Calculated properties

PBEsol+DMFT predicts that IrVHf2O8 (Cmm2) has a largest lasting moment of a d shell in the paramagnet of 0.133 μB and a largest instantaneous moment of a d shell of 1.535 μB.
PBEsol+DMFT gives CuMgO2 (Cmme) a largest lasting moment of a d shell in the paramagnet of 0.869 μB and a largest instantaneous moment of a d shell of 0.939 μB.
PBEsol+DMFT gives Ir7Co (Fm-3m) a largest lasting moment of a d shell in the paramagnet of 0.701 μB, a largest instantaneous moment of a d shell of 1.595 μB and a mass enhancement of the quasiparticles of 1.246.
PBEsol+DMFT gives NiIrMnNb (Pmmm) a largest lasting moment of a d shell in the paramagnet of 2.381 μB and a largest instantaneous moment of a d shell of 2.922 μB.
PBEsol+DMFT gives Zr2TiN (Immm) a largest lasting moment of a d shell in the paramagnet of 0.149 μB, a largest instantaneous moment of a d shell of 1.552 μB and a mass enhancement of the quasiparticles of 1.087.
PBEsol+DMFT predicts that RuYLa2Ca (P4/mmm) has a largest lasting moment of a d shell in the paramagnet of 0.009 μB, a largest instantaneous moment of a d shell of 1.444 μB and a mass enhancement of the quasiparticles of 1.012.
PBEsol+DMFT gives CrRb2F5 (P4/mmm) (+1.5% equibiaxial strain in (001)) a largest lasting moment of a d shell in the paramagnet of 2.924 μB and a largest instantaneous moment of a d shell of 3.007 μB.
PBEsol+DMFT gives Al3MnTiHf2 (P6mm) (under uniaxial strain of +2% in the [11-20] direction, other dimensions fixed) a largest lasting moment of a d shell in the paramagnet of 2.197 μB and a largest instantaneous moment of a d shell of 2.857 μB.
PBEsol+DMFT gives LaNiO2 (P4/mmm) (-1.6% biaxial strain in the (001) plane) a largest lasting moment of a d shell in the paramagnet of 0.683 μB, a largest instantaneous moment of a d shell of 1.082 μB and a mass enhancement of the quasiparticles of 7.223.
PBEsol+DMFT predicts that Cr2SrC2 (I4/mmm) (+1% biaxial strain parallel to (001), zero out-of-plane strain) has a largest lasting moment of a d shell in the paramagnet of 0.568 μB, a largest instantaneous moment of a d shell of 1.965 μB and a mass enhancement of the quasiparticles of 1.498.
PBEsol+DMFT predicts that Ni2HfP2 (P-3m1) has a largest lasting moment of a d shell in the paramagnet of 0.089 μB, a largest instantaneous moment of a d shell of 1.004 μB and a mass enhancement of the quasiparticles of 1.225.
PBEsol+DMFT gives TiHgSe2 (R3m) (on the lattice of ZrHgSe2) a largest lasting moment of a d shell in the paramagnet of 0.050 μB and a largest instantaneous moment of a d shell of 1.457 μB.
PBEsol+DMFT predicts that AgNi4 (C2/m) has a largest lasting moment of a d shell in the paramagnet of 0.373 μB, a largest instantaneous moment of a d shell of 1.045 μB and a mass enhancement of the quasiparticles of 2.588.
PBEsol+DMFT gives TiSi2C3 (Pmm2) (in the unit cell of ZrSi2C3) a largest lasting moment of a d shell in the paramagnet of 0.000 μB and a largest instantaneous moment of a d shell of 1.427 μB.
PBEsol+DMFT gives V2S5 (C2/c) a largest lasting moment of a d shell in the paramagnet of 1.955 μB and a largest instantaneous moment of a d shell of 2.421 μB.
PBEsol+DMFT gives CoSb2 (I4/mcm) a largest lasting moment of a d shell in the paramagnet of 0.264 μB, a largest instantaneous moment of a d shell of 1.412 μB and a mass enhancement of the quasiparticles of 1.385.
PBEsol+DMFT predicts that Pb2FeLiO6 (R3) has a largest lasting moment of a d shell in the paramagnet of 1.333 μB, a largest instantaneous moment of a d shell of 1.912 μB and a mass enhancement of the quasiparticles of 3.266.
PBEsol+DMFT predicts that VN (P-62m) (on the lattice of TiN) has a largest lasting moment of a d shell in the paramagnet of 0.119 μB, a largest instantaneous moment of a d shell of 1.719 μB and a mass enhancement of the quasiparticles of 1.329.
PBEsol+DMFT gives Mo2WS5Te (P3m1) a largest lasting moment of a d shell in the paramagnet of 0.047 μB and a largest instantaneous moment of a d shell of 1.751 μB.
PBEsol+DMFT gives RhMgN (P42/mmc) a largest lasting moment of a d shell in the paramagnet of 0.070 μB, a largest instantaneous moment of a d shell of 1.233 μB and a mass enhancement of the quasiparticles of 1.103.
PBEsol+DMFT predicts that GaMnInF6 (P312) (+1.5% equibiaxial strain in (0001)) has a largest lasting moment of a d shell in the paramagnet of 4.924 μB and a largest instantaneous moment of a d shell of 4.932 μB.
PBEsol+DMFT gives Ba2ScRuO6 (R-3m) (on the lattice of Ba2LaRuO6) a largest lasting moment of a d shell in the paramagnet of 2.431 μB and a largest instantaneous moment of a d shell of 2.740 μB.
PBEsol+DMFT gives AlCo2Mn (Fm-3m) (-0.8% equibiaxial strain in (001)) a largest lasting moment of a d shell in the paramagnet of 3.203 μB and a largest instantaneous moment of a d shell of 3.433 μB.
PBEsol+DMFT gives PtNiO4 (P2/m) a largest lasting moment of a d shell in the paramagnet of 0.077 μB and a largest instantaneous moment of a d shell of 1.217 μB.